Calculated properties

| Formula | System | Theory | Remark | Nuclear stopping cross section (at 219 eV) [eV Å²] | Nuclear stopping cross section (at 658 eV) [eV Å²] | Nuclear stopping cross section (at 2194 eV) [eV Å²] | Nuclear stopping cross section (at 6583 eV) [eV Å²] |
|---|---|---|---|---|---|---|---|
| isolated neutral Lu–Bi diatomic system | projectile: Bi, target: Lu at rest, energy: lab frame, scattering: classical, potential: repulsive part, state: lowest found | scalar-relativistic r2SCAN | not checked against measurements | 655 | 1270 | 2470 | 4320 |